DFT results

crystal & system & method & interatomic distance of the newly created Ge-Si bond in the reaction product [Å] & interatomic distance of the newly created Ge-H bond in the reaction product [Å] \\
\hline
H/Si(001)-(2×1) & reaction GeH2(g) + H* → GeH3* (insertion in a surface bond) at a surface Si atom, lateral cell area of 2.36 nm² & r2SCAN+rVV10 & 2.37 & 1.53 \\